Calculated properties

HSE06 hybrid DFT gives RbMgSbBr6 (space group P312) a mean atomic volume of 37.8 Å³/atom.

DFT (PBEsol) gives CsZnBr3 (space group C2/m) a mean atomic volume of 35.0 Å³/atom.

DFT (PBEsol) gives MnFe4 (space group Fmmm, no. 69) a mean atomic volume of 10.8 Å³/atom.

HSE06+D3 predicts that BaPb3O4 (space group Pm, no. 6) has a mean atomic volume of 19.5 Å³/atom.

r2SCAN meta-GGA predicts that CaIrGaAl (space group C2/m, no. 12) has a mean atomic volume of 19.7 Å³/atom.

r2SCAN meta-GGA gives Ge4P7N (space group R3, no. 146) a mean atomic volume of 16.6 Å³/atom.

SevenNet-l3i5 (machine-learned potential) gives PdPtGe (space group P3m1, no. 156) (remark: doubtful: it relaxed to a cell whose proportions differ from the given one's by over 8%) a mean atomic volume of 16.0 Å³/atom.

r2SCAN meta-GGA predicts that Co3RuAg6Cu6 (space group Pm, no. 6) (remark: doubtful) has a mean atomic volume of 13.9 Å³/atom.